First-principles data

formula, case, theory, remark, result
the reaction SiCl4* → SiCl3* + Cl* on Si-terminated C54-TiSi2(111) precovered with 8.8 Si per nm², 1.36 nm² cell, harmonic transition-state theory on RPBE//rev-vdW-DF2, DFT didn't follow the whole path, "log10 of the reverse rate constant in s⁻¹ at 300 °C, per site at unit coverages -0.8; log10 of the reaction probability per gas-surface collision at 300 °C -14.8"
reaction Al(CH3)2Cl* + CuI* → Al(CH3)2ClI* + Cu* on the Al-terminated θ-CuAl2(001) surface, -, harmonic transition-state theory on r²SCAN+rVV10//rev-vdW-DF2, "the same calculation in rev-vdW-DF2 missed its lab check on barriers; the surface itself rearranges; only an estimate, as no saddle converged", "log10 of the reverse rate constant in s⁻¹ at 300 °C, per site at unit coverages 8.3"
elementary step CH2OH* → CHOH* + H* on Si-terminated MoSi2(10-11) (hexagonal phase), -, harmonic transition-state theory on RPBE//rev-vdW-DF2, -, "log10 of the reverse rate constant in s⁻¹ at 300 °C, per site at unit coverages 5.0"
reaction hfac* + HI* → Hhfac* + I* on Rh(111), "Hhfac: hexafluoroacetylacetone (enol), hfac: hexafluoroacetylacetonate", harmonic transition-state theory on RPBE//rev-vdW-DF2, -, "log10 of the reverse rate constant in s⁻¹ at 300 °C, per site at unit coverages -2.2"
*RuF2 + *H → *RuF + *HF on Ru(0001), -, harmonic transition-state theory on r²SCAN+rVV10//rev-vdW-DF2, "the same calculation in rev-vdW-DF2 missed its lab check on barriers; a lower path, on which other bonds change too, may exist; a lower minimum than the products' lies just after the saddle", "log10 of the reverse rate constant in s⁻¹ at 300 °C, per site at unit coverages 6.6"
reaction of adsorbed HCl with adsorbed O to form adsorbed OH and adsorbed Cl on molybdenum (321), -, harmonic transition-state theory on r²SCAN+rVV10//rev-vdW-DF2, the same calculation in rev-vdW-DF2 missed its lab check on barriers; no saddle was found on the path, "log10 of the reverse rate constant in s⁻¹ at 300 °C, per site at unit coverages -4.4"
SiHOC(CH3)(CHC(CH3)(O))(a) → SiOC(CH3)(CHC(CH3)(O))(a) + H(a) on NiSi (111) with Ni/Si termination, -, harmonic transition-state theory on r²SCAN+rVV10//rev-vdW-DF2, the same calculation in rev-vdW-DF2 missed its lab check on barriers; the surface itself rearranges; the saddle has no imaginary mode on a rigid slab; the saddle is mainly another motion than the bond's breaking, "log10 of the reverse rate constant in s⁻¹ at 300 °C, per site at unit coverages 4.1"
reaction Co(cyclo[CCHCHCHCH])(CO)2* → Co(CO)2* + cyclo[CCHCHCHCH]* on Co/Si-terminated CoSi(100), -, harmonic transition-state theory on r²SCAN+rVV10//rev-vdW-DF2, "the same calculation in rev-vdW-DF2 missed its lab check on barriers; the barrier may be far too high, as the path may not begin at the reactant's lowest pose; only an estimate, as no saddle converged; the slab's lower magnetic state isn't used", "log10 of the reverse rate constant in s⁻¹ at 300 °C, per site at unit coverages 5.7"
CH3CHO(a) → CH3CO(a) + H(a) on CoAl(110)-Al/Co, -, harmonic transition-state theory on RPBE//rev-vdW-DF2, -, "log10 of the reverse rate constant in s⁻¹ at 300 °C, per site at unit coverages 6.7; log10 of the reaction probability per gas-surface collision at 300 °C -0.9"
reaction C6H6* → CHCHCHCHCHCH* on Co(0001), -, harmonic transition-state theory on RPBE//rev-vdW-DF2, -, common logarithm of the rate constant of the back reaction in s⁻¹ at 300 °C 10.2; log10 of the reaction probability per gas-surface collision at 300 °C -14.4
"CH2C(CH2)NCHC(ads) → CH2C(CH2)N(ads) + CHC(ads) on δ-Ni2Si(100) with Ni termination, axes b < a < c", -, harmonic transition-state theory on r²SCAN+rVV10//rev-vdW-DF2, the same calculation in rev-vdW-DF2 missed its lab check on barriers, "log10 of the reverse rate constant in s⁻¹ at 300 °C, per site at unit coverages 1.4"
reaction Mo((CH3)3CN)2(N(CH3)2)2(NH)* + H* → Mo((CH3)3CN)2(N(CH3)2)(NH)* + HN(CH3)2* on Mo/N-terminated β-Mo2N(001), -, harmonic transition-state theory on optB88-vdW//rev-vdW-DF2, the same calculation in rev-vdW-DF2 missed its lab check on barriers; the program warned about an electronic state, "log10 of the reverse rate constant in s⁻¹ at 300 °C, per site at unit coverages -13.8"